DFT results

* AlGeTe (space group R-3m, no. 166), temperature: 300, carriers: holes, doping: 19: AMSET in r²SCAN with spin-orbit coupling mobility of holes at 300 K by AMSET 341 cm²/(V s), Seebeck coefficient with 10¹⁹ holes per cm³ at 300 K by AMSET 221 μV/K